First-principles data

According to HSE06, the Be-Si pair (Be_Al–Si_Al) in wurtzite aluminum nitride in P63mc (in its lowest form at each charge) (remark: not checked against measurements) has a lowest principal value of the force dipole tensor at defect charge q = 0 (positive when it dilates the crystal) of -11.2 eV, an intermediate eigenvalue of the elastic dipole tensor in charge state 0 (positive for lattice expansion) of -10.2 eV and a largest principal value of the elastic dipole tensor in charge state 0 (positive for lattice expansion) of -9.4 eV.

According to DD-r2SCAN, the La-Sr pair (La_Zr–Sr_Hf) in ordered Hf0.5Zr0.5O2 in Pc (an ordered alloy, in its lowest form at each charge) (remark: the pair may not be bound; not checked against measurements) has a minimum eigenvalue of the elastic dipole tensor P(q = -3), electron chemical potential at the VBM (positive for a defect that expands the host) of 31.8 eV, an intermediate principal component of the defect elastic dipole in charge state -3, Fermi energy at the valence-band maximum, positive for a defect that expands the host of 41.6 eV and a largest principal value of the elastic dipole tensor in charge state -3 with the Fermi level at the VBM (positive for lattice expansion) of 56.1 eV.